First-principles data

Within r2SCAN, a Zn atom (neighbours O at 1.89, 1.90 and 1.94 Å; nearest metal Zn at 2.94 Å; 1.88 Å from the defect) at an O vacancy (charge +1; the missing O was bonded to 1 In, 1 Ga and 2 Zn; nearest metals Ga at 1.6 Å, Zn at 1.9 Å, Zn at 2.3 Å, In at 2.7 Å and Ga at 3.5 Å) in non-crystalline In–Ga–Zn oxide with [In]:[Ga]:[Zn] = 1:3:2 (remark: not checked against measurements; a learned potential made the glass; the isotropic part lacks core polarization; this form is never the stable one in HSE06) is found to have an isotropic ⁶⁷Zn hyperfine coupling of 20.1 MHz, a principal ⁶⁷Zn hyperfine value (smallest in size) of 12.2 MHz, a principal ⁶⁷Zn hyperfine value (middle in size) of 16.6 MHz and a principal ⁶⁷Zn hyperfine value (largest in size) of 31.5 MHz.

A Zn atom (neighbours O at 1.93, 1.95 and 2.09 Å; nearest metal Ga at 2.68 Å; 4.52 Å from the defect) at an O vacancy holding one H (charge 0; as H on metal; the missing O was bonded to 1 Ga and 3 Zn; nearest metals Ga at 1.8 Å, Zn at 2.0 Å, Zn at 2.0 Å, Zn at 2.6 Å and In at 3.3 Å) in non-crystalline In–Ga–Zn oxide with [In]:[Ga]:[Zn] = 1:3:6 was studied in r2SCAN (remark: not checked against measurements; a learned potential made the glass; the isotropic part lacks core polarization; this form is never the stable one in HSE06), where its isotropic ⁶⁷Zn hyperfine coupling equals 42.5 MHz, its principal ⁶⁷Zn hyperfine value (smallest in size) equals 29.8 MHz, its principal ⁶⁷Zn hyperfine value (middle in size) equals 40.7 MHz and its principal ⁶⁷Zn hyperfine value (largest in size) equals 56.9 MHz.

A Zn atom (neighbours O at 1.91, 1.93 and 2.05 Å; nearest metal Zn at 2.93 Å; 1.86 Å from the defect) at an O vacancy (charge +1; the missing O was bonded to 1 In and 2 Zn; nearest metals Zn at 1.9 Å, Zn at 1.9 Å, In at 2.1 Å, Zn at 3.3 Å and Zn at 3.4 Å) in amorphous In-Zn oxide (In:Zn = 1:2) was studied in HSE06 on r2SCAN geometries (remark: not checked against measurements; a learned potential made the glass; the isotropic part lacks core polarization; this form is never the stable one in HSE06), where its isotropic ⁶⁷Zn hyperfine coupling equals 113 MHz, its principal ⁶⁷Zn hyperfine value (smallest in size) equals 103 MHz, its principal ⁶⁷Zn hyperfine value (middle in size) equals 108 MHz and its principal ⁶⁷Zn hyperfine value (largest in size) equals 127 MHz.

Within HSE06 on r2SCAN geometries, a Zn atom (neighbours O at 1.95, 2.07 and 2.17 Å; H at 1.65 Å; nearest metal Zn at 2.80 Å; 1.65 Å from the defect) at an O vacancy holding one H (charge 0; as H on metal; the missing O was bonded to 1 In and 3 Zn; nearest metals Zn at 1.9 Å, Zn at 2.0 Å, In at 2.2 Å, Zn at 2.2 Å and Zn at 3.1 Å) in amorphous In-Ga-Zn oxide (In:Ga:Zn = 5:1:6) (remark: not checked against measurements; a learned potential made the glass; it may ionize in a larger cell; the isotropic part lacks core polarization; this form is never the stable one in HSE06) is found to have an isotropic ⁶⁷Zn hyperfine coupling of 122 MHz, a principal ⁶⁷Zn hyperfine value (smallest in size) of 114 MHz, a principal ⁶⁷Zn hyperfine value (middle in size) of 116 MHz and a principal ⁶⁷Zn hyperfine value (largest in size) of 137 MHz.

A Zn atom (neighbours O at 1.97, 2.03, 2.05 and 2.10 Å; H at 1.76 Å; nearest metal Ga at 3.12 Å; 1.76 Å from the defect) at interstitial H (charge 0; as H on metal; nearest metals Zn at 1.7 Å, Zn at 1.8 Å, In at 3.0 Å, Zn at 3.1 Å and Ga at 3.5 Å) in low-density amorphous structure of InGaZnO4 at 5.24 grams per cubic centimetre was studied in HSE06 on r2SCAN geometries (remark: a learned potential made the glass; the structure isn't a minimum in HSE06; the isotropic part lacks core polarization; this form is never the stable one in HSE06), where its isotropic ⁶⁷Zn hyperfine coupling equals -63.4 MHz, its principal ⁶⁷Zn hyperfine value (smallest in size) equals -48.9 MHz, its principal ⁶⁷Zn hyperfine value (middle in size) equals -63.1 MHz and its principal ⁶⁷Zn hyperfine value (largest in size) equals -78.2 MHz.

Within LAK on r2SCAN geometries, a Zn atom (neighbours O at 1.92, 1.97, 1.99 and 2.14 Å; nearest metal Ga at 3.00 Å; 4.4 Å from the defect) at an O vacancy (charge +1; the missing O was bonded to 4 Zn; nearest metals Zn at 1.7 Å, Zn at 1.7 Å, Zn at 2.2 Å, Zn at 3.2 Å and Zn at 3.3 Å) in amorphous Ga-Zn-O with Ga:Zn = 1:2 (remark: not checked against measurements; a learned potential made the glass; the structure isn't a minimum in HSE06; the isotropic part lacks core polarization; this form is never the stable one in HSE06) is found to have an isotropic ⁶⁷Zn hyperfine coupling of 10.3 MHz, a principal ⁶⁷Zn hyperfine value (smallest in size) of 9.3 MHz, a principal ⁶⁷Zn hyperfine value (middle in size) of 9.5 MHz and a principal ⁶⁷Zn hyperfine value (largest in size) of 12.0 MHz.

Within HSE06 on r2SCAN geometries, a Zn atom (neighbours O at 1.92, 1.94, 2.08 and 2.30 Å; nearest metal Ga at 2.79 Å; 5.45 Å from the defect) at an O vacancy holding one H (charge 0; as H on metal; the missing O was bonded to 2 Ga and 1 Zn; nearest metals Zn at 1.8 Å, Ga at 1.9 Å, Zn at 2.5 Å, Ga at 2.8 Å and Ga at 3.3 Å) in amorphous Ga-Zn-O with Ga:Zn = 1:1 (remark: not checked against measurements; a learned potential made the glass; the isotropic part lacks core polarization; this form is never the stable one in HSE06) is found to have an isotropic ⁶⁷Zn hyperfine coupling of 18.3 MHz, a principal ⁶⁷Zn hyperfine value (smallest in size) of 10.1 MHz, a principal ⁶⁷Zn hyperfine value (middle in size) of 18.9 MHz and a principal ⁶⁷Zn hyperfine value (largest in size) of 26.0 MHz.

Within LAK on r2SCAN geometries, a Zn atom (neighbours O at 1.92, 1.95 and 1.96 Å; nearest metal Zn at 2.53 Å; 2.18 Å from the defect) with the most spin in its sphere at an O vacancy (charge +1; the missing O was bonded to 5 Zn; nearest metals Zn at 2.2 Å, Zn at 2.2 Å, Zn at 2.3 Å, Zn at 2.4 Å and Zn at 2.7 Å) in amorphous Ga-Zn-O with Ga:Zn = 1:5 (remark: not checked against measurements; a learned potential made the glass; it may ionize in a larger cell; the isotropic part lacks core polarization; this form is never the stable one in HSE06) is found to have an isotropic ⁶⁷Zn hyperfine coupling of 241 MHz, a principal ⁶⁷Zn hyperfine value (smallest in size) of 229 MHz, a principal ⁶⁷Zn hyperfine value (middle in size) of 233 MHz and a principal ⁶⁷Zn hyperfine value (largest in size) of 261 MHz.